1. ZrNb2Ga (space group Cmcm): r2SCAN plasma energy ħω_p 4.08 eV, rms electron group velocity at EF 3.70 ×10⁵ m/s, λ × ρ0 12.0 ×10⁻¹⁶ Ω m², minimum plasma frequency 2.67 eV, Drude plasma energy (maximum over directions) 5.21 eV, ρλ along the most favorable axis 7.51 ×10⁻¹⁶ Ω m²
2. Ni4Ir2Pt3 (space group C2/m, #12): r2SCAN plasma energy ħω_p 5.46 eV, rms electron group velocity at EF 4.05 ×10⁵ m/s, λ × ρ0 7.90 ×10⁻¹⁶ Ω m², minimum plasma frequency 4.82 eV, Drude plasma energy (maximum over directions) 6.29 eV, ρλ along the most favorable axis 6.14 ×10⁻¹⁶ Ω m²
3. SrAlP (space group Pnma, #62): r2SCAN plasma energy ħω_p 0.87 eV, rms electron group velocity at EF 3.99 ×10⁵ m/s, λ × ρ0 276 ×10⁻¹⁶ Ω m², minimum plasma frequency 0.69 eV, Drude plasma energy (maximum over directions) 1.13 eV, ρλ along the most favorable axis 169 ×10⁻¹⁶ Ω m²
4. LaY2MgCo (space group P4/mmm, #123): r2SCAN plasma energy ħω_p 3.48 eV, rms electron group velocity at EF 3.21 ×10⁵ m/s, λ × ρ0 14.9 ×10⁻¹⁶ Ω m², minimum plasma frequency 3.36 eV, Drude plasma energy (maximum over directions) 3.71 eV, ρλ along the most favorable axis 13.6 ×10⁻¹⁶ Ω m²
5. NbNiRuZn (space group F-43m): r2SCAN plasma energy ħω_p 3.74 eV, rms electron group velocity at EF 3.41 ×10⁵ m/s, λ × ρ0 12.8 ×10⁻¹⁶ Ω m², transport spin polarisation 41 %
6. La4PtAgAu2 (space group R-3m, #166): r2SCAN plasma energy ħω_p 4.25 eV, rms electron group velocity at EF 4.62 ×10⁵ m/s, λ × ρ0 13.4 ×10⁻¹⁶ Ω m², minimum plasma frequency 4.06 eV, Drude plasma energy (maximum over directions) 4.35 eV, ρλ along the most favorable axis 12.8 ×10⁻¹⁶ Ω m²
7. La2Ni3IrSn4 (space group P-4m2): r2SCAN plasma energy ħω_p 3.84 eV, rms electron group velocity at EF 4.70 ×10⁵ m/s, λ × ρ0 16.6 ×10⁻¹⁶ Ω m², minimum plasma frequency 3.16 eV, Drude plasma energy (maximum over directions) 4.14 eV, ρλ along the most favorable axis 14.4 ×10⁻¹⁶ Ω m²
8. YSc3Ag2 (space group Pmc21, #26): r2SCAN plasma energy ħω_p 1.57 eV, rms electron group velocity at EF 1.90 ×10⁵ m/s, λ × ρ0 42.0 ×10⁻¹⁶ Ω m², minimum plasma frequency 1.39 eV, Drude plasma energy (maximum over directions) 1.76 eV, ρλ along the most favorable axis 36.2 ×10⁻¹⁶ Ω m²
9. MgZr2Al3 (space group R-3m, #166): r2SCAN plasma energy ħω_p 2.71 eV, rms electron group velocity at EF 3.43 ×10⁵ m/s, λ × ρ0 23.9 ×10⁻¹⁶ Ω m², minimum plasma frequency 2.50 eV, Drude plasma energy (maximum over directions) 2.81 eV, ρλ along the most favorable axis 22.6 ×10⁻¹⁶ Ω m²
10. LaFeSi2 (space group P-1): r2SCAN plasma energy ħω_p 2.05 eV, rms electron group velocity at EF 2.74 ×10⁵ m/s, λ × ρ0 34.5 ×10⁻¹⁶ Ω m², minimum plasma frequency 1.62 eV, Drude plasma energy (maximum over directions) 2.33 eV, ρλ along the most favorable axis 27.8 ×10⁻¹⁶ Ω m²
11. La3Ir2O (space group C2/c, #15): r2SCAN plasma energy ħω_p 1.92 eV, rms electron group velocity at EF 2.77 ×10⁵ m/s, λ × ρ0 40.6 ×10⁻¹⁶ Ω m², minimum plasma frequency 1.70 eV, Drude plasma energy (maximum over directions) 2.08 eV, ρλ along the most favorable axis 35.4 ×10⁻¹⁶ Ω m²
12. TiCo5Ga4 (space group P4/mmm, #123): r2SCAN plasma energy ħω_p 3.67 eV, rms electron group velocity at EF 4.70 ×10⁵ m/s, λ × ρ0 17.6 ×10⁻¹⁶ Ω m², minimum plasma frequency 0.55 eV, Drude plasma energy (maximum over directions) 4.48 eV, ρλ along the most favorable axis 11.9 ×10⁻¹⁶ Ω m²
13. LaCu2GeSi (space group I4mm, #107): r2SCAN plasma energy ħω_p 4.99 eV, rms electron group velocity at EF 7.62 ×10⁵ m/s, λ × ρ0 15.4 ×10⁻¹⁶ Ω m², minimum plasma frequency 4.93 eV, Drude plasma energy (maximum over directions) 5.10 eV, ρλ along the most favorable axis 13.5 ×10⁻¹⁶ Ω m²
14. UGe2 (space group Cmmm, #65): r2SCAN plasma energy ħω_p 2.45 eV, rms electron group velocity at EF 3.01 ×10⁵ m/s, λ × ρ0 27.1 ×10⁻¹⁶ Ω m², minimum plasma frequency 2.27 eV, Drude plasma energy (maximum over directions) 2.64 eV, ρλ along the most favorable axis 23.4 ×10⁻¹⁶ Ω m²
15. PaPo2 (space group Immm, #71): r²SCAN+rVV10 plasma energy ħω_p 1.60 eV, rms electron group velocity at EF 3.07 ×10⁵ m/s, λ × ρ0 116 ×10⁻¹⁶ Ω m², minimum plasma frequency 0.19 eV, Drude plasma energy (maximum over directions) 2.72 eV, ρλ along the most favorable axis 49.1 ×10⁻¹⁶ Ω m²
16. Sr2PdPt4Sn3 (space group P-4m2, #115): r2SCAN plasma energy ħω_p 4.28 eV, rms electron group velocity at EF 5.61 ×10⁵ m/s, λ × ρ0 15.5 ×10⁻¹⁶ Ω m², minimum plasma frequency 3.40 eV, Drude plasma energy (maximum over directions) 4.66 eV, ρλ along the most favorable axis 13.0 ×10⁻¹⁶ Ω m²